## Ir7NiGe4 [C2/m]
hybrid DFT (HSE06) results
calculated band gap: 0.00 eV

## intermetallic MgScZr, (100) surface slab, about 8 Å thick
DFT-PBEsol results
calculated band gap: 0.00 eV

## intermetallic Ir₃Cu₄Al₃ [#10]
hybrid DFT (HSE06) results
calculated band gap: 0.00 eV

## Hg1 S1 Se2 Zn2 [#1]
hybrid DFT (HSE06) results
calculated band gap: 1.44 eV

## intermetallic TaV₅W₄ [#123]
hybrid DFT (HSE06) results
calculated band gap: 0.00 eV

## ZrSiTe [P4/nmm]
DFT (LDA) results
calculated band gap: 0.00 eV

## CdZnSeTe [Cc]
GW (G0W0@r²SCAN) results
calculated band gap: 1.85 eV

## chalcopyrite cadmium silicon arsenide
HSE12 results
calculated band gap: 1.76 eV
experimental value: band gap = 1.55 eV (chalcopyrite, 298 K, direct)

## vanadium cadmium chloride V₂CdCl₆ [#12], ultrathin sheet, 1 layer
PBEsol+DMFT results
remark: not the ground state
calculated band gap: 2.76 eV

## intermetallic Co₈Ga (001) [#139], 5.2 Å film
HISS results
calculated band gap: 0.00 eV

## intermetallic Ca₂YAu₃ (010) [#65], 22.8 Å film
hybrid DFT (HSE06) results
calculated band gap: 0.00 eV

## potassium thallium gold telluride KTlAu₂Te₂ [#164]
DFT (r2SCAN) results
calculated band gap: 0.00 eV

## titanium tantalum carbide TiTa₂C₂ [#15], (110) surface plane, 13.3 Å film
DFT-PBEsol results
calculated band gap: 0.00 eV

## La8P4S3 [C2/m]
hybrid DFT (HSE06) results
calculated band gap: 0.00 eV

## yttrium manganese germanide YMn₆Ge₆ [#191], (10-11) surface plane, 3.9 Å film
DFT (r2SCAN) results
calculated band gap: 0.00 eV

## Sr4SbAsBr2 [P21/m]
TPSSh results
calculated band gap: 1.60 eV

## In2 Sb2 Se3 Te3 [#12], ultrathin sheet, 1 layer
HSE12 results
calculated band gap: 0.00 eV

## KGeNO [Pca21]
hybrid DFT (HSE06) results
calculated band gap: 4.46 eV

## Ge1 In1 Sb1 Te4 [#160], ultrathin sheet, 1 layer
hybrid DFT (HSE06) results
calculated band gap: 0.75 eV

## intermetallic ScZrZn₂ (010) [#63], 4.7 Å film
r²SCAN+D3(BJ)-ATM results
calculated band gap: 0.00 eV

## intermetallic SrRhZn, (100) surface slab, about 9 Å thick (on the ordered crystal's own axes)
HSE12s results
calculated band gap: 0.00 eV

## ZrBrCl [R3m], sheet, 1 layer
N12-SX results
calculated band gap: 1.50 eV

## Sc8C4Sb2AsP [Imm2]
vdW-DF-cx results
calculated band gap: 0.00 eV

## intermetallic TaNiAl₆ [#5]
TM results
calculated band gap: 0.00 eV